Calculated properties

MoNb (Pm-3m, #221) / PBEsol (remark: doubtful) / mean Fermi velocity 8.557 10⁵ m/s